Simulation summary

With r²SCAN-L, we obtain for TaNi3 (space group Pm-3n) an average DOS within approximately ±0.2 eV of the Fermi level of 0.909 states/eV per atom.
Calculations on AlB2-type CrB2 (space group P6/mmm) with PBEsol+DMFT yield a largest paramagnetic-state d-shell local moment at long times of 1.052 Bohr magnetons, a maximum instantaneous local moment of a d shell of 2.144 Bohr magnetons and a quasiparticle mass enhancement 1/Z of 2.564.
With r²SCAN, we obtain for TaO (space group P4/nmm) (+1.2% uniaxial deformation along [001]) an average DOS within approximately ±0.2 eV of the Fermi level of 0.632 states/eV per atom and an average Fermi velocity of 3.972 10⁵ m/s.
Calculations on PdAg (space group P-6m2) with MS2 yield an average volume per atom of 15.6 A^3/atom.